crystal  system  method  remark  ΔEB(O 1s, initial state) with respect to the pristine-film O average [eV]  initial-state O 1s core-level binding energy shift relative to the same atom in the defect-free structure [eV]
amorphous InGaZnO4 of low density (5.53 g/cm³)  O atom (bonded to 2 In and 1 Zn; 2.62 Å from the defect) at an O vacancy (charge +2; the missing O was bonded to 1 In and 2 Ga; nearest metals In at 2.1 Å, Ga at 2.6 Å, Ga at 2.6 Å, In at 3.3 Å and Zn at 3.4 Å)  r2SCAN  not checked against measurements; a learned potential made the glass; without the cell's charged background, about 0.2 eV higher per unit of positive charge; with the core hole its sign may differ  0.34  0.41